Computed values

| crystal | symmetry | theory | result |
|---|---|---|---|
| VFe14Ir | Cmmm, no. 65 | r²SCAN | volume magnetization μ0M 2.12 T; degree of spin polarisation at the Fermi energy -38 % |
| Rh7Te | Fm-3m, no. 225 | r²SCAN | 400–700 nm absorption cross section per volume of a sphere in water in the small-particle limit 8.6 μm²/μm³; 700–1350 nm absorption cross section per volume of a sphere in water in the small-particle limit 2.3 μm²/μm³ |